At the r2SCAN+rVV10 level, the reaction Al* + 3 F* + 2 Hacac(g) → Al vacancy + AlF(acac)2(g) + 2 HF(g) at a top Al atom (originally bonded to 2 O and 2 F) on amorphous Al$_2$O$_3$ film surface carrying 7.2 fluorine atoms per nm² (1.11 nm^2 surface supercell) (remark: this method missed its lab check on which materials etch; one patch of a glass that a learned potential made; the surface is metastable, as it has a lower form) shows an overall reaction energy per atom removed of 2.21 eV.